{"compound": "HfCo3Si4", "space_group": "Pm", "method": "DFT-LDA", "density of states within about 0.4 eV of the Fermi level [states/eV per atom]": 0.476}
{"compound": "GaSe (gallium selenide)", "system": "isolated sheet", "method": "HSE03", "calculated smallest direct gap [eV]": 2.598}
{"compound": "Ga8Te2Se5S", "system": "sheet", "method": "GGA-PBEsol", "remark": "doubtful", "electron affinity [eV]": 3.87}
{"compound": "ordered GaP0.6As0.4", "space_group": "R3m", "method": "GFN1-xTB (tight binding)", "volume [Å³ per atom]": 23.0}